Within r²SCAN+rVV10, the band of the symmetric C-H stretch of CH3 bonded to Ga (2 modes per cell) at the reacting site after the step O-SiMe3* + GaMe3 → O-GaMe2* + SiMe4 (earlier: SiMe3(NMe2) binds at O-H and loses NMe2 as HNMe2) on hydroxylated α-cristobalite SiO2(101) (single silanols, 4.9 OH/nm²) (1.6 nm² cell) (remark: the product may have lower forms) is found to have a mean length of the bonds involved in the stretch of 1.093 Å and a Cartesian interatomic force constant along the bond of 30.5 eV/Å².